DFT results

r2SCAN gives FrInPb in P4/nmm an energy of formation of -0.28 eV/atom.